Simulation summary

At the r2SCAN+rVV10 level, tetrakis(ethylmethylamido)hafnium adsorbed on a full inhibitor layer of aniline (bound by aniline → C6H6N* + ½ H2; 1.9 per nm²), less one molecule per cell, on bare Ru(0001) (1.57 nm² cell) shows a nearest-neighbour distance from the molecule's Hf to surface Ru of 2.88 Å, a h(Hf) of the precursor above the uppermost heavy atom of the unperturbed layer of 0.4 Å and a q_Bader of the adsorbed molecule of 0.06 e.